[HSE06] monoclinic hafnia in P2₁/c, Pb atom occupying a Hf lattice site (Pb_Hf), most stable geometry for each charge state (remark: the supercell may bias an open shell's anisotropy; not checked against measurements): formation energy relative to the unstrained crystal at -1.5% hydrostatic volume strain, charge +1, Fermi energy at the valence band edge = 92 meV, formation energy relative to the unstrained crystal at +1.5% hydrostatic volume strain, charge +1, Fermi energy at the valence band edge = -102 meV, change in defect formation energy at -2% biaxial strain in the (001) plane for charge state +1, with the Fermi level at the VBM = 83 meV, change in defect formation energy at +2% biaxial strain in the (001) plane for charge state +1, with the Fermi level at the VBM = -160 meV, formation energy relative to the unstrained crystal at -1% strain under [100] uniaxial stress, charge +1, Fermi energy at the valence band edge = 9 meV, formation energy relative to the unstrained crystal at +1% strain under [100] uniaxial stress, charge +1, Fermi energy at the valence band edge = -17 meV
[LAK on r2SCAN geometries] amorphous In-Ga-Zn-O (In:Ga:Zn = 5:1:6), O atom (bonded to 3 In and 1 Ga at 1.86 to 2.35 Å), melt-quench model no. 2, without defects (remark: such values missed their lab check; a learned potential made the glass): electric quadrupole coupling constant C_Q of the O-17 nucleus = 2.94 MHz
[r2SCAN+rVV10] clean W(110), reaction Hf(NEtMe)4 → C12H31HfN4* + H* (by C-H scission; Hf(NEtMe)4 = tetrakis(ethylmethylamido)hafnium) at a full inhibitor layer of butanethiol (bound by BuSH → C4H9* + S* + ½ H2; 2.7 per nm²), 1.48 nm² supercell (remark: the inhibitors move aside, over an unknown barrier): reacting C–H bond distance at the saddle point = 1.72 angstrom, reacting H–W bond distance at the saddle point = 1.98 angstrom, reacting C–W bond distance at the saddle point = 3.14 angstrom
[r2SCAN with semicore states] amorphous InGaZnO4, 24 Zn atoms, defect-free, quenched sample 2 (remark: such values missed their lab check; a learned potential made the glass): ⁶⁷Zn C_Q magnitude averaged over all sites = 24.4 MHz, magnitude of the ⁶⁷Zn quadrupole coupling constant C_Q averaged over the 21 atoms with 4 O nearest neighbors = 25.8 MHz
[HSE06//r2SCAN+rVV10] amorphous Al₂O₃ with 2.7 oxygen atoms per nm² of its clean surface exchanged for fluorine at 2 F per O, 1.11 nm² surface cell (remark: a rebuilt layer, which a real surface needn't reach; one patch of a glass that a learned potential made; the slab may be too thin): vacuum level shift relative to the unmodified surface, referenced to the electrostatic potential deep in the slab = 1.29 eV
[B3LYP-D4/C-PCM with 12 explicit outer waters] aqueous [BF4]⁻, tetrahedral, singlet: average bond distance r(B–F) = 1.410 angstrom, number of hydrogen bonds accepted from the solute by outer-shell water molecules = 0.00, number of solute–outer water hydrogen bonds with the solute as acceptor = 4
[rev-vdW-DF2] brookite TiO2 in Pbca: maximum phonon frequency without non-analytical term correction (NAC) = 861 cm^-1, E_ZPE = 0.070 eV atom⁻¹, vibrational entropy S_vib(298 K), per mol f.u. = 50.7 J/(mol K)
[rev-vdW-DF2] N₂H₄/Ir(211) adsorption system: smallest bond length between N of the adsorbate and Ir of the surface = 2.15 angstrom, longest intra-adsorbate N-H bond length = 1.04 angstrom, intra-adsorbate N–N bond length = 1.47 angstrom
[r2SCAN-D4//ωB97X-D3(BJ)] vapor-phase elimination of atomic S from H₂CS to give CH₂ (remark: not checked against measurements): bond cleavage energy at 0 K = 5.33 eV
[r2SCAN+rVV10//rev-vdW-DF2] loss of one H atom from adsorbed NH₃ to the Mo(110) surface, leaving NH₂* and H*, at a C₆H₆ precoverage of 1.7 per nm², surface cell area 1.75 nm² (remark: not checked against measurements): reaction energy at infinite separation of the adsorbed species = -1.13 eV
[ωB97X-D3(BJ)] gas-phase proton-transfer reaction RuOF₄ + HCl → RuOClF₃ + HF: activation entropy at 298 K and 1 bar relative to the separated reactants on the singlet surface = -141.5 J/(mol K), ZPE contribution to ΔH‡ relative to the separated reactants on the singlet surface = 0.9 kJ mol⁻¹
[r2SCAN+rVV10] rhenium-doped 2H-MoSe₂ (P63/mmc) at a doping level of 3.2×10²⁰ atoms/cm³ (2% Mo-site substitution), bulk layered crystal, periodic array of neutral dopants, at the undoped r2SCAN+rVV10 lattice, site symmetry -6m2 (remark: not checked against measurements): average Re nearest-neighbor distance = 2.511 angstrom, displacement of the Re atom from its ideal lattice site = 0.00 angstrom, ⟨dNN⟩ of the replaced atom in the pure host = 2.530 angstrom
[a collision-limit estimate on r2SCAN-D4//PBE0-D3(BJ)] the gas-phase reaction Mg(triaz)2 → Mg(triaz) + triaz, triaz: 1,3-diisopropyltriazenido (remark: not checked against measurements): log10 of an upper bound on the high-pressure rate constant in s⁻¹ at 200 °C = -22.5, log10 of an upper bound on the high-pressure rate constant in s⁻¹ at 300 °C = -14.8, log10 of an upper bound on the high-pressure rate constant in s⁻¹ at 400 °C = -9.4
[scalar-relativistic Hartree-Fock] pair of neutral He and Al atoms in vacuum, lowest electronic state found, relative to the separated-atom limit (remark: not checked against measurements): two-body interaction energy at 2 Å separation = 0.573 eV, two-body interaction energy at 2.2 Å separation = 0.356 eV, two-body interaction energy at 2.4 Å separation = 0.216 eV, two-body interaction energy at 2.6 Å separation = 0.128 eV, two-body interaction energy at 2.8 Å separation = 0.074 eV
[ωB97M-V//ωB97X-D3(BJ)] ligand-exchange pathway from MoF₆ + SiH(CH₃)₃ to MoHF₅ + SiF(CH₃)₃ in the gas phase (remark: not checked against measurements; part of the path wasn't followed, so the barrier may be higher): ΔH‡(298 K) relative to separated reactants on the singlet surface = 54.9 kJ mol⁻¹
[HSE06 on r2SCAN geometries] amorphous ternary oxide containing gallium and zinc in a mole ratio of 2 to 1, O atom (bonded to 2 Ga and 2 Zn; 3.98 Å from the defect) at an O vacancy (charge 0; the missing O was bonded to 3 Ga; nearest metals Ga at 1.4 Å, Ga at 1.6 Å, Ga at 2.3 Å, Zn at 3.2 Å and Ga at 3.3 Å) (remark: such values missed their lab check; a learned potential made the glass): electric quadrupole coupling constant C_Q of the O-17 nucleus = 2.55 MHz